First-principles data

With r2SCAN on HSE06 geometries, we obtain for a pair made of Ga-site Be and Ga-site In in β-gallium sesquioxide (No. 12) (charge 0, spin 1/2, on the Ga site with 4 O at a mean 1.84 Å and the Ga site with 6 O at a mean 2.00 Å, about C1 symmetry, nucleus: Be with 4 O at 1.61 to 1.84 Å, part of the defect, 1.84 Å from the atom with the most spin) a ⁹Be Fermi contact parameter of 3.45 MHz, an axial component b of the beryllium-9 hyperfine tensor (A∥ = A_iso + 2b) of -0.99 MHz, a beryllium-9 nuclear quadrupole coupling constant (NQCC) of 0.94 MHz and an integrated spin magnetization in the atom's Voronoi volume of -0.009 electrons.
Calculations on a pair made of Al-site Be and Al-site Ge in aluminium nitride (charge -1, spin 1/2, about Cs symmetry, nucleus: Be with 4 N at 1.79 to 1.84 Å, part of the defect, 3.15 Å from the atom with the most spin) with DD-PBE0 on HSE06 geometries (remark: this charge is never the stable one) yield a ⁹Be Fermi contact parameter of -2.79 MHz, an axial component b of the beryllium-9 hyperfine tensor (A∥ = A_iso + 2b) of -0.47 MHz, a beryllium-9 nuclear quadrupole coupling constant (NQCC) of 0.05 MHz and an integrated spin magnetization in the atom's Voronoi volume of 0.013 electrons.